* hydroxylated α-cristobalite SiO₂(101) (single silanols, 4.9 OH/nm²), reaction O-H* + BH3 → O-BH2* + H2 (first ligand exchange), simulation box cross-sectional area: 1.63 nm2: HSE06-D3(BJ)//r2SCAN+rVV10 (remark: not checked against measurements) adsorption energy before reaction (negative if bound) -0.96 eV, reaction energy (from the separated reactants to the separated products) -1.30 eV, reaction energy (from the separated reactants to the adsorbed products, before desorption) -1.39 eV, desorption energy of the gaseous product 0.09 eV